Q: What does r2SCAN meta-GGA give for LaYRuPd (space group F-43m)?
A: The lattice parameter a is 7.052 Å.

Q: What does DFT (PBEsol) give for a Hf_Eu center in EuAg₅ (space group P6/mmm) (substituted fraction x = 1/6)?
A: The lattice parameter a is 5.508 Å, the cell parameter along the c axis is 4.595 Å, the mean dopant-site bond length (CN = 18) is 3.443 Å and the volume change per atom is -1.163 %.

Task: estimate the r2SCAN meta-GGA result for an As_Ge center (next to 2 Ge, 3 Si, 3 Ti and 2 Zr) in ZrTi₃Ge₃Si₅ (space group P2) (substituted fraction x = 1/9).
Answer: lattice parameter a 4.938 Å, b 8.531 Å, cell parameter along the c axis 5.011 Å, mean dopant-site bond length (CN = 10) 2.786 Å and volume change per atom -0.060 %

Task: estimate the r2SCAN meta-GGA result for Sc3GeTe2 (space group C2/c).
Answer: lattice parameter a 7.144 Å, b 12.20 Å and cell parameter along the c axis 7.039 Å

Q: What does r2SCAN meta-GGA give for a Sb_P center (site 4 of 4) in Al₆NP₄As (space group Pm) (substituted fraction x = 1/8)?
A: The lattice parameter a is 6.580 Å, the b is 3.818 Å, the cell parameter along the c axis is 9.333 Å, the mean dopant-site bond length (CN = 4) is 2.522 Å and the volume change per atom is 3.457 %.

Task: estimate the r2SCAN meta-GGA result for a C_P center in In₂Ga₂PAs₃ (space group C2) (substituted fraction x = 1/4).
Answer: lattice parameter a 12.84 Å, b 5.791 Å, cell parameter along the c axis 5.784 Å, mean dopant-site bond length (CN = 4) 2.129 Å and volume change per atom -2.895 %

Q: What does r2SCAN meta-GGA give for Sn3Ge3Si2 (space group Pm)?
A: The lattice parameter a is 7.302 Å, the b is 4.208 Å and the cell parameter along the c axis is 7.305 Å.

Q: What does r2SCAN meta-GGA give for Ba₃OS₂ (space group P-3m1)?
A: The lattice parameter a is 4.313 Å and the cell parameter along the c axis is 10.66 Å.

Task: estimate the r2SCAN meta-GGA result for In₆Ga₁₂As₃BiSb₁₄ (space group P31m).
Answer: lattice parameter a 7.571 Å and cell parameter along the c axis 21.77 Å

Task: estimate the r2SCAN meta-GGA result for an Au_Ir center in Mg₂IrAl₃ (space group R-3m) (substituted fraction x = 1/8).
Answer: lattice parameter a 5.263 Å, cell parameter along the c axis 12.56 Å, mean dopant-site bond length (CN = 6) 2.642 Å and volume change per atom 0.866 %

Q: What does r2SCAN meta-GGA give for MnGa₆ (space group Cmcm)?
A: The lattice parameter a is 7.488 Å, the b is 6.497 Å and the cell parameter along the c axis is 8.875 Å.

Task: estimate the r2SCAN meta-GGA result for a Ge_Sb center in Na₂ScSbSe₄ (space group P2/m) (substituted fraction x = 1/4).
Answer: lattice parameter a 6.990 Å, b 3.985 Å, cell parameter along the c axis 7.275 Å, mean dopant-site bond length (CN = 6) 2.757 Å and volume change per atom -1.640 %

Q: What does DFT (PBEsol) give for a (110)-oriented film of Sc₃GaO (with a thickness of about 13 Å, orientation given in the ordered crystal's own axes)?
A: The lattice parameter a is 5.858 Å, the b is 8.697 Å, the mean nearest-neighbour (NN) spacing is 2.291 Å and the thickness d from the bottommost to the topmost atom is 11.63 Å.

Task: estimate the r2SCAN meta-GGA result for a Ta_Hf center in HfCoAl₂ (space group P4/mmm) (substituted fraction x = 1/8).
Answer: lattice parameter a 2.928 Å, cell parameter along the c axis 6.898 Å, mean dopant-site bond length (CN = 12) 2.915 Å and volume change per atom -0.931 %

Q: What does HSE06 hybrid DFT give for MgZnTe2 (space group Pm)?
A: The lattice parameter a is 7.297 Å, the b is 8.900 Å, the cell parameter along the c axis is 7.715 Å, the calculated density is 4.572 g/cc, the mean nearest-neighbour (NN) spacing is 2.693 Å and the lattice parameter β (conventional cell) is 90.00 degrees.

Task: estimate the r2SCAN meta-GGA result for Mg substituting for Ge in Ni2Ge (space group P63/mmc) (1 in 12).
Answer: lattice parameter a 3.992 Å, cell parameter along the c axis 5.029 Å, mean dopant-site bond length (CN = 11) 2.575 Å and volume change per atom 0.524 %